DFT results

Q: What does HSE06 give for TaWS4 (#164)?
A: The calculated band gap is 0.00 eV.

Task: estimate the r2SCAN result for NiZrO3 (R3c).
Answer: density 5.830 g/cm³, mean distance to the nearest neighbour 2.042 Å, lattice constant a 5.223 Å, lattice constant c 14.32 Å and mean distance from the Zr site to its 6 nearest neighbours 2.117 Å